[DFT-PBEsol] Q³ α-cristobalite SiO₂(101) surface (4.9 SiOH nm⁻²), band of the O-H stretch of weakly hydrogen-bonded OH bonded to Si (the higher in wavenumber of 2 such; 2 modes per cell) at the reacting site before the step O-SiMe3* + HfCl4 → O-HfCl3* + SiMe3Cl (earlier: SiMe3(NMe2) binds at O-H and loses NMe2 as HNMe2), 1.6 nm² cell (remark: such values missed their lab check in r2SCAN+rVV10): harmonic vibrational frequency (intensity-weighted average) = 3574 1/cm